An O atom (bonded to 2 In and 1 Ga; 2.53 Å from the defect) at interstitial H (charge -1; as H on metal; nearest metals Zn at 1.6 Å, In at 1.8 Å, Zn at 3.0 Å, Ga at 3.2 Å and In at 3.3 Å) in amorphous InGaZnO₄ cooled from the melt at 270 K/ps was studied in HSE06 on r²SCAN geometries (remark: such values missed their lab check; a learned potential made the glass; usually not the lowest form at this charge; includes a lasting rearrangement of the glass), where its NQCC C_Q for ¹⁷O equals 6.24 MHz. (1-ethyl-1,4-cyclohexadiene)(ethylbenzene)ruthenium adsorbed on a full inhibitor layer of acetic acid (bound by AcOH + OH* → C2H3O2* + H2O; 0.7 per nm²) on methylated a-SiO₂ representing SiOCH, with surface densities of 2.8 nm⁻² for Si-CH₃ and 1.4 nm⁻² for OH (in-plane cell area 1.45 nm²) was studied in r²SCAN+rVV10 (remark: not checked against measurements; crowded by its periodic images; one patch of a glass that a learned potential made; the slab may have a lower form), where its adsorption energy for molecular (undissociated) adsorption, negative if favorable equals -0.79 eV. A Sn atom occupying a Hf lattice site (Sn_Hf) in m-hafnium oxide (neutral defects, 1 × 10²⁰ cm⁻³, 300 K, RTA) was studied in PBEsol (partly with r²SCAN force constants) + T-matrix and Boltzmann transport (remark: the same calculation in r2SCAN missed its lab check; the host's anharmonic force constants fit less well than usual), where its phonon frequency at 50% cumulative lattice thermal conductivity equals 2.3 THz and its phonon mean-free-path threshold below which 50% of heat conduction occurs equals 41 nm.